According to r2SCAN+rVV10, trigonal Hf9Ga5InN9S3Cl3 (#147) has a net moment of 0.00 μB per atom.

According to r²SCAN, monoclinic GeSi7C8 (#5) has a volume of 10.5 Å³ per atom.